First-principles data

LC-ωPBE-D3(BJ)/SMD//B3LYP-D4 run on aqueous cleavage of the In-O bond of In(OH)2(H2O)-OGa(OH)2(H2O) (a cluster model of an oxide of In, Ga, Zn or Sn, such as IGZO or ITO) by HF2⁻, 3 further explicit waters, etchant at 1 mol/L, a path on which the metal first binds the new group (remark: this method missed its lab check; includes the metal's uptake of water; the metal may hold too few waters; forms with a further bridge, which can be much lower, were left out) finished: relative free energy of the product complex (PC) at 25 °C, with the sum of the isolated reactants set to zero = -38.4 kJ mol⁻¹
CCSD(T)//ωB97X-D3(BJ) run on the gas-phase dissociative ionization e⁻ + GeOCl → GeO⁺ + Cl + 2 e⁻ (remark: not checked against measurements) finished: thermochemical threshold at 0 K = 12.31 eV
r²SCAN with HSE06 band edges run on monoclinic Ga2O3, chlorine atom occupying an oxygen lattice site (Cl_O), on the 4i site with 3 Ga neighbours at a mean 1.91 Å, with the pure elements as reservoirs (remark: not converged with the cell's size; not checked against measurements) finished: defect formation energy at mid-gap = 1.74 eV, defect charge state q (E_F at midgap) = 1 e
r²SCAN ΔSCF run on a-InGaZnO4 (cooling rate 270 K/ps), O atom (of those within 4 Å) whose 1s level changes most at an O vacancy holding one H (charge +1) (remark: not checked against measurements; a learned potential made the glass; some sites include a lasting rearrangement of the glass) finished: 1σ scatter in ΔE_B(O 1s) over 24 sites = 0.41 eV
optB88-vdW//r²SCAN+rVV10 run on amorphous Si3N4 film surface with NH2 and NH site densities of 4.3 and 4.3 nm⁻², respectively, reaction N-H* + IMe → N* and (IMe·H)* (IMe = 1,3-dimethylimidazol-2-ylidene), 1.16 nm² cell (remark: not checked against measurements; its edge-sharing tetrahedra may be unusually reactive; one patch of a glass that a learned potential made; the slab has a lower form) finished: reaction energy with the products still adsorbed, referenced to the separated reactants = -0.71 eV
r²SCAN+rVV10 run on freestanding ZrO2 membrane with (001) faces and 12 cation layers, derived from the polar oIII polymorph (Pca2_1), polar axis c, with 1 × (OH⁻ added on the positive face and H⁺ added on the negative face) per 27 Å² cell (remark: not checked against measurements) finished: cation sublattice layer spacing L7–L8 (L1 at the positive face of the polarization P) = 2.540 angstrom, cation sublattice layer spacing L8–L9 (L1 at the positive face of the polarization P) = 2.542 angstrom, cation sublattice layer spacing L9–L10 (L1 at the positive face of the polarization P) = 2.538 angstrom, cation sublattice layer spacing L10–L11 (L1 at the positive face of the polarization P) = 2.556 angstrom, cation sublattice layer spacing L11–L12 (L1 at the positive face of the polarization P) = 2.510 angstrom
r²SCAN+rVV10 run on clean Rh(111), Cl atom (bonded to Si, and to Rh of the surface) of intact adsorbed SiCl2, coverage 1.01 per nm² (remark: at best metastable, as a reacted form is lower) finished: bond length d(Cl-Si) = 2.18 angstrom, adsorbate–surface Cl–Rh bond length = 2.50 angstrom, z coordinate relative to the highest non-hydrogen atom of the slab without adsorbate = 2.6 angstrom
r²SCAN run on cubic Y2O3 (space group Ia-3, no. 206), molybdenum interstitial (Mo_i) finished: Bader charge of the Mo atom in charge state 0 = 0.47 e